## Cs3Nb2Cl9 (space group P63/mmc)
r²SCAN+rVV10 results
V/N: 28.9 Å³/atom

## CaSnF6 (space group Cmcm)
r²SCAN results
density ρ: 2.76 g/cm³
energy relative to the most stable decomposition products: 40 meV per atom
cohesive energy (E_coh): 4.61 eV/atom